DFT results

Task: estimate the optB88-vdW//rev-vdW-DF2 result for *HfI4 → *HfI3 + *I on the Hf/N-terminated HfN(100) facet (remark: the same calculation in rev-vdW-DF2 missed its lab check).
Answer: E_TS − E_IS, with the adsorbed reactant as initial state 0.67 eV and E_TS − E(gas-phase reactant) -4.30 eV

Task: estimate the r2SCAN result for an O atom (bonded to 1 In and 2 Ga at 1.81 to 2.09 Å) in In-Ga-Zn oxide (amorphous, 1:4:1 metal atomic ratio) (quenched, defect-free, sample ID 5) (remark: such values missed their lab check; a learned potential made the glass).
Answer: ¹⁷O quadrupole coupling C_Q (eQV_zz/h) 5.17 MHz and quadrupole asymmetry parameter η 0.12

Q: What does ωB97M-V/SMD//B3LYP-D4 give for Si-N bond breaking at SiF2-NH of the SiF2NH(SiH2NH) ring, a model cluster for silicon nitride, by HF in the presence of H3O⁺ in water (3 additional explicit water molecules, 1 M preassociated etchant, associative pathway) (remark: this method missed its lab check; in ωB97M-V/SMD it lies below a neighboring minimum, so is no barrier from that side)?
A: The ΔG at 25 °C from the separated reactants to the first transition state (Si–F bond formation with hydrogen transfer) is 25.0 kJ/mol.

Q: What does HSE06 give for the magnesium-gallium pair (Mg_In–Ga_In) in bixbyite indium oxide (Ia-3, no. 206) (charge 0, spin 1/2, on the In site with 6 O at a mean 2.18 Å and the In site with 6 O at a mean 2.19 Å, about C1 symmetry, nucleus: In with 6 O at 2.13 to 2.29 Å, 4.7 Å from the atom with the most spin) (remark: a lower, rearranged state exists)?
A: The quadrupolar coupling constant C_Q of ¹¹⁵In is -85.7 MHz, the η is 0.39, the ∫(ρ↑ − ρ↓) dV over the atom's Voronoi cell is 0.001 electrons, the atomic s spin population ρ_s (PAW sphere) is -0.002 electrons and the d contribution to the site's PAW-sphere spin magnetisation is 0.003 electrons.

Task: estimate the PBEsol result for the band of the bend of OH bonded to Si (one mode per cell) at the reacting site before the step O-H* + SiMe3(NMe2) → O-SiMe3* + HNMe2 on α-quartz SiO2(10-10) with 7.6 vicinal silanols per nm² (1.3 nm² cell) (remark: such values missed their lab check in r2SCAN+rVV10).
Answer: harmonic normal-mode frequency 1008 cm⁻¹

Task: estimate the HSE06 result for the fluorine-chlorine pair (F_i–Cl_C) in 4H-silicon carbide (at a hexagonal (h) C lattice site, total spin moment 1 μB in the +1 charge state and 0 μB in the 0 charge state).
Answer: trap level E_t − E_v (0/+1) 2.52 eV and trap depth E_c − E_t (0/+1) 0.62 eV

Task: estimate the r²SCAN+rVV10 result for a surface O atom (bonded to H and 3 Cu; donating an H bond to O, donating an H bond to S; 0.1 Å below the adsorbate-free surface's top heavy atom) beside reacted MeSO3H (split into CH3O3S (on Cu) and H (on O)) on bare Cu2O(111) (coverage 0.81 per nm²) (remark: another termination may be more stable; the surface is metastable, as it has a lower form; includes a rearrangement of the slab; other products may be lower).
Answer: r(O-H) 1.01 Å, shortest O–Cu bond 1.86 Å, d_max(O–Cu) 1.90 Å, H···S hydrogen-bond length (as donor) 2.58 Å and H···O hydrogen-bond length (as donor) 1.61 Å

Q: What does rev-vdW-DF2//r²SCAN+rVV10 give for a neutral Bi atom on Si's site in clean Si(001)-2×1 terminated by a monolayer of Sb (surface cell area 2.36 nm²) (remark: r2SCAN+rVV10 missed its lab check; includes a rearrangement of the surface)?
A: The E_seg(9→2), negative = favourable is -0.60 eV, the segregation energy to the 3rd atomic layer from the 9th, under a dimer row (negative = energetically favored) is 0.18 eV and the E_seg(9→4), site below a dimer row, negative = favourable is 0.14 eV.

Task: estimate the HSE06 result for the tin-aluminum pair (Sn_C–Al_C) in carbon (Fd-3m, no. 227) (charge 0, spin 1/2, about Cs symmetry, nucleus: C with 3 C at 1.47 to 1.53 Å and 1 Al at 1.81 Å, 2.21 Å from the atom with the most spin).
Answer: carbon-13 contact hyperfine coupling 122 MHz, anisotropic ¹³C HFC A_aniso (A∥ = A_iso + 2A_aniso) 42.7 MHz, ∫(ρ↑ − ρ↓) dV over the atom's Voronoi cell 0.335 electrons, atomic s spin population ρ_s (PAW sphere) 0.024 electrons and integrated p spin density inside the atomic PAW sphere 0.228 electrons

Q: What does r²SCAN+rVV10 give for a loss peak (mostly the C-H stretch of CH3 bonded to N) in the infrared difference spectrum (after less before, reacting groups only, field normal to the surface, 20 cm-1 line width) of the step N-Hf(NH2)(NMe2)2* + NH3 → N-Hf(NH2)2(NMe2)* + HNMe2 (earlier: Hf(NMe2)4 binds at N-H and loses NMe2 as HNMe2, then NH3 replaces the grafted group's NMe2 with NH2, releasing HNMe2) on β-Si3N4(0001) with 6.0 NH2 and 6.0 NH per nm² (1.5 nm² cell) (remark: such values missed their lab check in r2SCAN+rVV10; the product may have lower forms)?
A: The harmonic normal-mode frequency is 3081 cm⁻¹.

Task: estimate the transition-state theory on r²SCAN+rVV10 result for the reaction Si-O + HBr → Si-Br + H-O of one molecule with one Si-O bond in a-HfSiO4 (one 1.6 Å bond screened for low saddle-point and product energies, nearest neighbours 4 O for the attacked Si and 2 Si for the leaving O, whose bond angle is 130°) (remark: not checked against measurements; a learned potential made the glass; other bonds change too; the search is unsure in glasses with a metal; the highest of 2 saddles; the attacked bond doesn't fully break; a higher saddle may lie on the way; no tunnelling or back reaction).
Answer: decadic logarithm of the rate in s⁻¹, normalised per bond, with the dissolved molecules in equilibrium with 1 bar of gas at 400 °C 1.3 and decadic logarithm of the rate in s⁻¹, normalised per bond, with the dissolved molecules in equilibrium with 1 bar of gas at 900 °C 3.2

Q: What does RPBE ΔSCF on r²SCAN+rVV10 geometries give for an O atom (in CO; bonded to C) of reacted Co(CO)3(NO) (split into C2CoNO3 (on Ir) and CO (on Ir)) on adsorbate-free Ir(111) (adsorbed at an areal density of 0.98/nm²) (remark: not checked against measurements; other products may be lower)?
A: The O 1s binding energy shift relative to O bonded to C in gas-phase Co(CO)3(NO) (work function of the adsorbate-free surface added) is -2.46 eV.

Q: What does r²SCAN+rVV10 give for HBr adsorbed on clean Si(100)-p(2×2) with tilted dimers, 5.1 molecules nm⁻² (surface unit cell of 1.18 nm²) (remark: a rebuilt layer, which a real surface needn't reach)?
A: The initial mean Bader charge of surface Si later bonded to 1 added H is -0.20 e, the mean atoms-in-molecules (AIM) Bader charge after the modification for surface Si having 1 added H in its coordination shell is 0.76 e, the mean interatomic distance, prior to modification, along the Si–Si back bonds that stay intact, for surface Si binding 1 added H is 2.354 Å and the avg. Si-Si back bond length, modified surface, intact bonds, surface Si with 1 added H is 2.363 Å.

Q: What does HSE06 give for V_O defect in the interface region of SiO2 on Ge(001) (0.5 Å into the amorphous SiO2 from interface 1, total charge 0, reaction: Si-Ge + H2O → Si-OH + H-Ge) (remark: one path at one site in one model; may include a change elsewhere in the stack; not checked against measurements)?
A: The relative energy of the initial state (zero: separated neutral site and H2O gas molecule) is -0.19 eV and the energy change from the isolated neutral site and gaseous H2O to the final state is -0.48 eV.

Task: estimate the r²SCAN+rVV10 result for the reaction AsH3(g) → AsH2* + H* (dissociative adsorption; AsH2 goes to the Al rest atom and H to the Al adatom) at an adatom and the nearest rest atom (bare Al and bare Al) on clean AlN(0001)-(2×2) surface with Al adatoms (1.00 nm² surface cell) (remark: this method missed its lab check on barriers; one fragment hasn't reached its own site; other bonds change too).
Answer: E_a (reverse) 1.52 eV

Task: estimate the harmonic transition-state theory on rev-vdW-DF2 result for the reaction Al(N(CH3)2)3* → Al(N(CH3)2)2* + N(CH3)2* on Al/Cu-terminated η2-CuAl(001) (axes b < c < a) (remark: this method missed its lab check on barriers).
Answer: log10 of the forward rate constant in s⁻¹ at 200 °C 4.0, log10 of the forward rate constant in s⁻¹ at 300 °C 5.6, log10 of the forward rate constant in s⁻¹ at 400 °C 6.8, log10 of the reverse rate constant in s⁻¹ at 300 °C, per site at unit coverages 4.0 and log10 of the fraction of gas-phase collisions with the surface that lead to reaction at 300 °C 0.0

Task: estimate the r²SCAN molecular dynamics result for the recoil ejection of AlF from the surface of clean Al(111) surface after addition of 10.9 F/nm² (kick along the outward normal to the group AlF as a whole with ligands that it shared with its neighbours, which has 6 Al-Al and 1 F-Al bonds to the surface and whose Al lies 4.28 Å below the highest atom, 0.83 nm² cell at 0 K) (remark: not checked against measurements).
Answer: estimated outward kinetic energy of the ejected AlF after a recoil of 4.375 eV 0.06 eV, estimated outward kinetic energy of the ejected AlF after a recoil of 4.879 eV 0.20 eV, estimated outward kinetic energy of the ejected AlF after a recoil of 5.147 eV 0.26 eV, estimated outward kinetic energy of the ejected AlF after a recoil of 5.701 eV 0.59 eV and estimated outward kinetic energy of the ejected AlF after a recoil of 6.726 eV 1.45 eV

Q: What does optB88-vdW//rev-vdW-DF2 give for single I atom on NiSi(111) (Ni/Si termination) with 2.6 preadsorbed PF3 per nm² (1.16 nm² surface supercell) (remark: the same calculation in rev-vdW-DF2 missed its lab check on clean surfaces)?
A: The adsorption energy (negative values indicate binding) is -2.80 eV and the E_ads − E_ads(clean surface), positive if weaker is 0.00 eV.

Task: estimate the r²SCAN + one-dimensional multiphonon theory with HSE06 coupling result for the tungsten-hafnium pair (W_In–Hf_In) in IGZO (P2/m, no. 10) (ordered cation sublattice, on the In site of 6 O neighbours (2.19 Å mean bond length) and the In site of 6 O neighbours (2.19 Å mean bond length), net spin 1 μB at +3, 2 μB at +2, in a metastable state at +2) (remark: the pair isn't bound at some charges; from an extrapolated curve; such values missed their lab check badly, and real capture can be far faster).
Answer: direct multiphonon electron capture cross-section at 300 K, charge state +3 8.9e-16 cm²

Task: estimate the HSE06 result for an O vacancy near an interface of the Hf0.5Zr0.5O2/SiO2/Si(001) stack (2.1 Å into the amorphous SiO2 from interface 2, the first interface of SiO2 with Hf0.5Zr0.5O2, at a site bonded to 2 Si) (remark: one site in one model; one charge is only metastable; includes a wider rearrangement of the stack; not converged with the cell's size; this method missed its lab check; includes rebonding).
Answer: offset ΔQ of the potential energy minima in the configuration coordinate diagram, +1/0 25.9 amu^½ Å

Task: estimate the PBEsol ΔSCF on HSE06 geometries result for an O atom (bonded to 3 Al at 1.76 to 1.91 Å; 2.7 Å from the defect's centre; 4.2 Å into the amorphous Al2O3 from the interface) at an O vacancy with added F (charge +1; 1.8 Å into the amorphous Al2O3 from the interface) in a stack of amorphous In3GaZn2O8 with an amorphous Al2O3 overlayer (remark: atoms' shifts narrowly missed their lab check; one small model of the interface; includes a wider rearrangement of the stack).
Answer: O 1s BE shift (reference: mean peak position inside the amorphous Al2O3, defect absent) 0.62 eV, oxygen 1s chemical shift excluding final-state screening, referred to the average photoemission line inside the amorphous Al2O3 film without the defect 0.58 eV and final-state relaxation component of the oxygen 1s photoemission shift from the average line inside the amorphous Al2O3 before the defect is introduced 0.04 eV

Task: estimate the optB88-vdW//rev-vdW-DF2 result for the reaction Si3H8* → SiH3SiH2SiH2* + H* on Ru/Si-terminated CsCl-type RuSi(110) precovered with 12.3 F per nm² (0.97 nm² cell) (remark: the same calculation in rev-vdW-DF2 missed its lab check on clean surfaces' barriers; the surface itself rearranges; the layer rearranges into a lower form than its reference; an adsorbed state may be short-lived; it may split as it lands; the layer has a lower arrangement that the search missed; counts from the reactant's rearranged layer; may include a further rebuilding of the surface).
Answer: E_TS − E_IS, with the adsorbed reactant as initial state 0.42 eV

Q: What does RPBE//r²SCAN+rVV10 give for the reaction NH2N(CH3)2(g) → NH2* + N(CH3)2* (dissociative adsorption) at the two atoms of one dimer (bare As and bare As) on adsorbate-free c(4×4)β GaAs(001) (at the center dimer of a dimer block, 1.28 nm² supercell) (remark: not checked against measurements)?
A: The reactant adsorption energy (negative if bound) is 0.23 eV.

Task: estimate the r2SCAN result for an O atom (bonded to 1 Ga and 3 Zn; 3.37 Å from the defect) at an O vacancy holding one H (charge +1; as H on metal; the missing O was bonded to 2 Ga and 1 Zn; nearest metals Zn at 1.9 Å, Ga at 2.0 Å, Ga at 2.4 Å, Zn at 3.2 Å and Ga at 3.3 Å) in amorphous GaZnO_x (Ga/Zn = 1/2) (remark: such values missed their lab check; a learned potential made the glass).
Answer: ¹⁷O quadrupole coupling C_Q (eQV_zz/h) 1.99 MHz and quadrupole asymmetry parameter η 0.66